Computed values

Within rSCAN, Pb2HgSe2Te [P-3m1] is found to have a V/N of 29.0 Å^3/atom.